compound	symmetry	case	theory	result
monoclinic HfO2	-	B_{i} center	DD-RSH-CAM	nearest-neighbor B-O distance (charge state +3) 1.43 angstrom; nearest-neighbor B-O distance (charge state +1) 1.40 angstrom; nearest-neighbor B-O distance (charge state -1) 1.41 angstrom
YAG (Y3Al5O12)	#230	B_{Y} center	HSE06	nearest-neighbor B-O distance (charge state +3) 1.49 angstrom; distance of the B atom from the lattice site, charge +3 1.05 angstrom; nearest-neighbor B-O distance (charge state +1) 1.38 angstrom; distance of the B atom from the lattice site, charge +1 1.56 angstrom; nearest-neighbor B-O distance (charge state 0) 1.38 angstrom; distance of the B atom from the lattice site, charge 0 1.55 angstrom